According to r²SCAN, monoclinic intermetallic La$_4$Co$_2$Zn$_2$Cd [#10] has an average bond length from Zn to its 2 closest atoms of 2.870 angstrom and an average bond length from Cd to its 2 closest atoms of 3.067 angstrom.
At the r²SCAN level, monoclinic intermetallic La$_2$Zn$_3$Ga$_2$ [#12] shows an average bond length from Zn to its 2 closest atoms of 2.567 angstrom.
At the r²SCAN level, monoclinic intermetallic La$_2$Zn$_2$CdGa$_2$ [#12] shows an average bond length from Zn to its 2 closest atoms of 2.610 angstrom and an average bond length from Cd to its 2 closest atoms of 2.710 angstrom.
At the GGA-PBEsol level, monoclinic SnPbCdZnK$_4$ [#8] shows an average bond length from Zn to its 2 closest atoms of 2.643 angstrom and an average bond length from Cd to its 2 closest atoms of 2.793 angstrom.